Simulation summary

Q: What does r2SCAN ΔSCF on r2SCAN+rVV10 geometries give for a surface Pt atom (bonded to 9 Pt, and to N of the adsorbate; 1.1 Å below the adsorbate-free surface's top heavy atom) beside reacted pyridine (split into C5H4N (on O and Pt) and H (on Pt)) on Pt(111)-(2×2)-O (θ = 1/4, fcc sites) (coverage 0.94 per nm²) (remark: its lab check passed, but had no case like this; other products may be lower)?
A: The BE(Pt 4f7/2) relative to the Fermi edge with single-line experimental calibration is 71.32 eV, the binding energy offset of the platinum 4f7/2 photoemission peak from the substrate's own peak is 0.26 eV, the initial-state term of ΔE_B(Pt 4f7/2) relative to the substrate line is 0.11 eV and the core-hole screening contribution to the Pt 4f7/2 BE shift relative to the substrate signal is 0.15 eV.